Computed values

At the evGW0@r2SCAN level, AlGaSc2N4 in I-4, no. 82 (uniaxial ε_[110] = +3%, ε⊥ = 0) shows a calculated Eg^dir of 4.301 eV.
At the DFT (r2SCAN) level, InNiCoSb in Pmma, no. 51 (+1.5% isotropic strain within the (100) plane) shows a density of electronic states g(E) within roughly 0.2 eV on either side of the Fermi level of 0.543 states/eV per atom, a spin polarization near EF of -23.76 % and a largest atomic spin magnetic moment of 1.234 μ_B.
At the DFT-PBEsol level, CoIr7 in I4/mmm, no. 139 shows a calculated band gap of 0.00 eV.
According to hybrid DFT (HSE06), AlLuO3 in R-3c has a calculated band gap of 5.17 eV.